Calculated properties

1. Ni2SrBaO6 (P-6m2): RPA@r²SCAN (remark: doubtful: the cell and its end members may not have kept one structure) energy relative to the composition-weighted average of BaNiO3 and SrNiO3 in their P63/mmc forms 10.69 meV per atom